Computed values

Task: estimate the RPBE//rev-vdW-DF2 result for the reaction (CH3)3CNH2* → (CH3)3CNH* + H* on Mo(110) precovered with 3.6 N(CH3)2 per nm² (1.12 nm² cell) (remark: the layer rearranges into a higher form than its reference, and a lower one may exist).
Answer: TS energy vs. gas-phase reactant 2.62 eV and difference in gas-referenced transition-state energy between the covered and clean surfaces (covered − clean) 2.07 eV

Q: What does RPBE//rev-vdW-DF2 give for the reaction Rh(acac)(cod)* → Rh(acac)* + cod* on Rh(211) precovered with 1.1 acac per nm² (1.78 nm² cell, acac: acetylacetonate, cod: 1,5-cyclooctadiene) (remark: the barrier may be far too high, as the path may not begin at the reactant's lowest pose; close to its periodic image, so may depend on the cell's size; DFT didn't follow the whole path)?
A: The TS energy vs. gas-phase reactant is 1.30 eV.